Simulation summary

crystal	symmetry	case	theory	remark	a_iso(²⁷Al) [MHz]	b(²⁷Al) = (A∥ − A_iso)/2 [MHz]
α-aluminium oxide	R-3c	iron interstitial, charge +3, spin 1/2, about Ci symmetry, nucleus: Al with 6 O at 1.80 to 2.10 Å, 2.85 Å from the atom with the most spin, mean of 2 alike, the higher in isotropic coupling's size of 2 such	DD-PBE0 on HSE06 geometries	the isotropic part lacks core polarization	6.34	1.19